Simulation summary

With r²SCAN with spin-orbit coupling, we obtain for Ba24YTh6PaS56 (space group Amm2) a r2SCAN Rashba fraction of the CBM spin texture of 0.00 % and a ΔE_valley (VBM, r2SCAN) of 0.000 meV.

With r²SCAN with spin-orbit coupling, we obtain for LuAcSe3 (lutetium actinium selenide) (space group Pnma) a r2SCAN Rashba fraction of the CBM spin texture of 0.00 % and a ΔE_valley (VBM, r2SCAN) of 0.000 meV.

With r²SCAN with spin-orbit coupling, we obtain for HgGa2S4 (mercury thiogallate) (space group I-4) a r2SCAN Rashba fraction of the CBM spin texture of 0.00 % and a ΔE_valley (VBM, r2SCAN) of 0.000 meV.

With r²SCAN with spin-orbit coupling, we obtain for W2Te2SeS (space group P21/c) a r2SCAN Rashba fraction of the CBM spin texture of 0.00 % and a ΔE_valley (VBM, r2SCAN) of 0.000 meV.

With r²SCAN with spin-orbit coupling, we obtain for Cs2PtTe2S (space group P-1) a r2SCAN Rashba fraction of the CBM spin texture of 0.00 % and a ΔE_valley (VBM, r2SCAN) of 0.000 meV.

Calculations on Cs8Li5Cu3Te8 (cesium lithium copper telluride) (space group P-4m2) with r²SCAN with spin-orbit coupling yield a r2SCAN Rashba fraction of the CBM spin texture of 0.00 %, a proportion of conduction band edge spin polarization along one axis, r2SCAN meta-GGA of 50 %, an overall proportion of CBM spin polarization along one axis from r2SCAN of 50 % and a ΔE_valley (VBM, r2SCAN) of 0.000 meV.

Calculations on ZnBeSnSiN4 (space group Pc) with r²SCAN with spin-orbit coupling yield a r2SCAN Rashba fraction of the CBM spin texture of 0.00 % and a ΔE_valley (VBM, r2SCAN) of 0.000 meV.